Simulation summary

r²SCAN on HSE06 geometries predicts that a vacancy of Ga in β-Ga2O3 (C2/m) (charge 0, spin 1/2, on the Ga site with 4 O at a mean 1.84 Å, about C1 symmetry, nucleus: O with 1 O at 1.31 Å and 1 Ga at 1.99 Å, 1.31 Å from the atom with the most spin) (remark: this charge is never the stable one) has a quadrupole coupling eQVzz/h of ¹⁷O of -13.7 MHz and a net spin on the atom (in its Voronoi cell) of 0.376 electrons.
r²SCAN gives an In atom (neighbours O at 2.10, 2.11, 2.17, 2.17 and 2.35 Å; H at 2.17 Å; nearest metal Zn at 3.08 Å; 2.17 Å from the defect) at an O vacancy holding one H (charge 0; as H on metal; the missing O was bonded to 2 In, 1 Ga and 1 Zn; nearest metals Zn at 1.9 Å, Ga at 1.9 Å, In at 2.0 Å, In at 2.4 Å and Zn at 3.2 Å) in a-InGaZnO4 (cooling rate 3 K/ps) (remark: a learned potential made the glass; it may ionize in a larger cell; this form is never the stable one in HSE06) a net s spin on the atom (in its PAW sphere) of 0.003 electrons, a net p spin on the atom (in its PAW sphere) of 0.005 electrons and a net d spin on the atom (in its PAW sphere) of 0.004 electrons.
rev-vdW-DF2 gives PF2 on Ni/Si-terminated NiSi(111) (remark: this method missed its lab check) a formation energy (against HF(g), PH3(g) and H2(g)) of -1.58 eV.
LC-ωPBE-D3(BJ)/SMD//B3LYP-D4 with no outer waters gives the aqueous equilibrium [Fe(CN)(H2O)5]²⁺ + CN⁻ ⇌ [Fe(CN)2(H2O)4]⁺ + H2O (ligand, in any protonation state: cyanide) (remark: the same calculation in ωB97M-V/SMD missed its lab check; the method's mean absolute error on like measurements is 8.8 log units) a log10 of the binding constant at 25 °C of 13.5.
r²SCAN predicts that diffusion of host Ru atoms along the [1-100](11-24) STGB of HCP ruthenium (remark: this method missed its lab check) has a formation energy of the Ru vacancy of 1.55 eV and a formation energy of the Ru self-interstitial of 1.38 eV.
HSE06 on r²SCAN+rVV10 geometries predicts that a proton bound to O at the head-to-tail 90° domain wall on (011) in polar orthorhombic (Pca21) HfO2 (a twin that exchanges b and c, by the operation (a,c,b), charge +1, defect at (0.25, 0.75, 0.25) of the non-polar parent's cell, O site 3-fold in one domain and 4-fold in the other, one defect per 74 Å² of wall, wall moving with oxygen staying in its cation tetrahedron) (remark: not checked against measurements) has a barrier for the same area of wall without the defect of 0.060 eV.
binary-encounter-Bethe (BEB) theory on Hartree-Fock orbitals with an ωB97M-V threshold predicts that gaseous CH2FCHF (name: 1,2-difluoroethyl radical) (remark: not checked against measurements) has a total electron-impact ionization cross section at 70 eV of 5.86 Å², a total electron-impact ionization cross section at 100 eV of 6.17 Å², a total electron-impact ionization cross section at 200 eV of 5.47 Å², a total electron-impact ionization cross section at 500 eV of 3.50 Å² and a total electron-impact ionization cross section at 1000 eV of 2.20 Å².
transition-state theory on RPBE//r²SCAN+rVV10 predicts that the reaction H* + H* → H2(g) (recombinative desorption) at neighbouring atoms of two dimers in one row (Si-H and Si-H) on H-covered Si0.5Ge0.5(001)-2×1 (surface cell area 2.46 nm²) (remark: r2SCAN+rVV10 missed its lab check on barriers; one random arrangement of the alloy) has a log10 of the rate constant of crossing the barrier in s⁻¹ (400 °C) of -1.7, a log10 of the rate constant of crossing the barrier in s⁻¹ (600 °C) of 2.0, a log10 of the rate constant of crossing the barrier in s⁻¹ (800 °C) of 4.3 and a log10 of the rate constant of crossing the barrier in s⁻¹ (1000 °C) of 5.9.